Simulation summary

HSE06 on r2SCAN+rVV10 geometries gives a free-standing (010) film of 6 cation layers cut from polar orthorhombic (Pca21) HfO2 (polar axis c, with 1 × (O added as a peroxide) on each face per 26 Å² cell) (remark: not checked against measurements) a specific surface energy (mean of both faces, relative to the crystal and free O2 at 0 K) of 2.06 J m-2, an energy above the monoclinic bulk (space group P21/c), with O2 referenced to the free molecule at 0 K of 637.7 meV per cation, a parent bulk phase energy with the monoclinic (P21/c) bulk set to zero of 72.4 meV per cation, a reaction energy per O added to the bare film as a peroxide from O2 (negative if favourable) of 0.224 eV, an unsigned vacuum potential jump ΔV_vac between opposite faces of 0.00 eV and an ionisation energy minus that of the adsorbate-free film (taken from the bulk valence band edge, mean of both sides) of 0.00 eV.
LDA on r2SCAN+rVV10 geometries gives a freestanding Hf0.5Zr0.5O2 membrane with (110) faces and 3 cation layers, derived from the polar oIII polymorph (Pca2_1) ([001] polar axis, Hf and Zr on alternating atomic planes, pristine surfaces) (remark: not checked against measurements; it may have no barrier to the lower form; only metastable) a specific surface energy (mean of both faces) of 2.04 J m-2, a relative energy ΔE referenced to monoclinic P21/c bulk of 1609.0 meV per cation and an unsigned vacuum potential jump ΔV_vac between opposite faces of 0.04 eV.
LDA on r2SCAN+rVV10 geometries gives a freestanding ZrO2 membrane with (001) faces and 3 cation layers, derived from the polar oIII polymorph (Pca2_1) (c as polar axis, positive polar surface functionalized with OH⁻ and negative one with H⁺, areal density 1 per 27 Å² each) (remark: not checked against measurements) a specific surface energy (mean of both faces, relative to the crystal and free H2O at 0 K) of 1.24 J m-2, an energy above the monoclinic bulk (space group P21/c), with H2O referenced to the free molecule at 0 K of 730.4 meV per cation and a parent bulk phase energy with the monoclinic (P21/c) bulk set to zero of 40.1 meV per cation.